Calculated properties

Q: What does HISS give for O_i near the a-Al$_2$O$_3$/bixbyite In$_2$O$_3$(001) interface (a-Al$_2$O$_3$ side, 5.0 Å from interface 1, nearest neighbors 2 Al and 1 O (q = 0), 3 Al (q = -2)) (remark: one site in one model; a metastable level in HSE06; its depth differs with its charge; the same calculation in HSE06 missed its lab check)?
A: The 0/-1 transition level above the VBM of bixbyite In$_2$O$_3$ is 3.10 eV and the -1/-2 transition level above the VBM of bixbyite In$_2$O$_3$ is 2.11 eV.